First-principles data

compound  symmetry  system  functional  result
Pb2GeS3  P-3m1  +2.4% biaxial strain in the (0001) plane, other dimensions held  DFT (PBEsol)  average nearest-neighbour interatomic distance 2.873 Å; distance from germanium to the closest atom in its first coordination shell 2.781 Å; first-shell Ge bond distance (max.) 2.781 Å
manganese telluride  -  nanosheet  DFT (PBEsol)  average nearest-neighbour interatomic distance 2.532 Å; out-of-plane distance between the outermost atoms 3.509 Å; a 3.651 Å; Mn-site bond length averaged over the 8 nearest neighbours 2.557 Å
TiSn2S6  -  nanosheet, biaxial strain ε_∥ = +1.5%  DFT (PBEsol)  average nearest-neighbour interatomic distance 2.502 Å; out-of-plane distance between the outermost atoms 2.923 Å; distance from titanium to the closest atom in its first coordination shell 2.453 Å; first-shell Ti bond distance (max.) 2.478 Å
Ag5Zn8  I-43m  ε = +3% along [111], all other strain components zero  DFT (PBEsol)  average nearest-neighbour interatomic distance 2.651 Å; distance from zinc to the closest atom in its first coordination shell 2.626 Å; first-shell Zn bond distance (max.) 3.029 Å
MnP-type PtGe  Pnma  +1.2% shear strain between [001] and [100]  DFT (PBE)  average nearest-neighbour interatomic distance 2.510 Å; distance from platinum to the closest atom in its first coordination shell 2.499 Å; first-shell Pt bond distance (max.) 3.033 Å
ZnFe2HfO6  R3  +0.75% shear strain between [0001] and [11-20]  DFT (PBE)  average nearest-neighbour interatomic distance 1.970 Å; distance from oxygen to the closest atom in its first coordination shell 1.947 Å; first-shell O bond distance (max.) 2.269 Å
ordered Ge1.5Si1.5N4  Pm  biaxially strained by -1.5% in the (100) plane, cell otherwise fixed  DFT (PBEsol)  average nearest-neighbour interatomic distance 1.747 Å; distance from nitrogen to the closest atom in its first coordination shell 1.715 Å; first-shell N bond distance (max.) 1.840 Å
Ni4AgCuSn2  P4/mmm  under +2.25% shear between [100] and [001]  DFT (PBE)  average nearest-neighbour interatomic distance 2.590 Å; distance from tin to the closest atom in its first coordination shell 2.566 Å; first-shell Sn bond distance (max.) 3.177 Å
W3Ti  R-3m  lattice parameters set to W3Mo values  DFT (PBEsol)  average nearest-neighbour interatomic distance 2.728 Å; Ti-site bond length averaged over the 8 nearest neighbours 2.728 Å
fcc copper  -  biaxially strained by +3% in the (110) plane, cell otherwise fixed  DFT (PBE)  average nearest-neighbour interatomic distance 2.568 Å; distance from copper to the closest atom in its first coordination shell 2.568 Å; first-shell Cu bond distance (max.) 2.645 Å
Ag3Sn4  Amm2  lattice parameters set to Ag3In4 values  DFT (r2SCAN)  average nearest-neighbour interatomic distance 2.925 Å; average first-shell bond length around the Sn site 3.164 Å
Hf2Zr3TaN6  P3m1  biaxially strained by -4.5% in the (0001) plane, cell otherwise fixed  DFT (r2SCAN)  average nearest-neighbour interatomic distance 2.186 Å; distance from nitrogen to the closest atom in its first coordination shell 2.164 Å; first-shell N bond distance (max.) 2.257 Å
Nb3MoRu5Co3  Pmm2  ε = +2% along [001], all other strain components zero  DFT (PBE)  average nearest-neighbour interatomic distance 2.656 Å; distance from niobium to the closest atom in its first coordination shell 2.592 Å; first-shell Nb bond distance (max.) 2.965 Å
MoReSe4  -  nanosheet, lattice parameters set to MoReS4 values  DFT (PBEsol)  average nearest-neighbour interatomic distance 2.493 Å; out-of-plane distance between the outermost atoms 3.675 Å; Se-site bond length averaged over the 3 nearest neighbours 2.510 Å
ordered Al0.25In0.75As  P-43m  under +4.5% shear between [110] and [001]  DFT (PBE)  average nearest-neighbour interatomic distance 2.558 Å; distance from aluminum to the closest atom in its first coordination shell 2.489 Å; first-shell Al bond distance (max.) 2.535 Å
strontium selenide  Fm-3m  lattice parameters set to SrS values  DFT (r2SCAN)  average nearest-neighbour interatomic distance 3.024 Å; Se-site bond length averaged over the 6 nearest neighbours 3.024 Å
TiO2  P6222  +1.5% shear strain between [1-100] and [11-20]  DFT (PBEsol)  average nearest-neighbour interatomic distance 1.808 Å; distance from oxygen to the closest atom in its first coordination shell 1.807 Å; first-shell O bond distance (max.) 1.810 Å
strontium aluminum niobate  P4/mmm  lattice parameters set to Sr2ScNbO6 values  DFT (PBEsol)  average nearest-neighbour interatomic distance 2.139 Å; Al-site bond length averaged over the 6 nearest neighbours 2.030 Å
BaCaZr2O6  P4/mmm  on the lattice of BaSrZr2O6  DFT (PBEsol)  average nearest-neighbour interatomic distance 2.251 Å; Ca-site bond length averaged over the 12 nearest neighbours 2.927 Å
TiCoGe  P-62m  biaxially strained by +1.5% in the (0001) plane, cell otherwise fixed  DFT (PBE)  average nearest-neighbour interatomic distance 2.495 Å; distance from germanium to the closest atom in its first coordination shell 2.420 Å; first-shell Ge bond distance (max.) 2.694 Å
Sn5Si9  R3m  +2.4% uniaxial strain along [11-20], other dimensions held  DFT (PBE)  average nearest-neighbour interatomic distance 2.485 Å; distance from silicon to the closest atom in its first coordination shell 2.360 Å; first-shell Si bond distance (max.) 2.641 Å
ordered Ta0.25Nb0.75S2  P2/m  biaxially strained by +2% in the (001) plane, cell otherwise fixed  PBE+D3(BJ)  average nearest-neighbour interatomic distance 2.476 Å; distance from sulfur to the closest atom in its first coordination shell 2.470 Å; first-shell S bond distance (max.) 2.486 Å
ZrNiAl  P-62m  lattice parameters set to YNiAl values  DFT (PBE)  average nearest-neighbour interatomic distance 2.707 Å; Zr-site bond length averaged over the 11 nearest neighbours 3.021 Å
alpha-NiS  P63/mmc  +2% uniaxial strain along [1-100], other dimensions held  DFT (PBEsol)  average nearest-neighbour interatomic distance 2.348 Å; distance from sulfur to the closest atom in its first coordination shell 2.348 Å; first-shell S bond distance (max.) 2.374 Å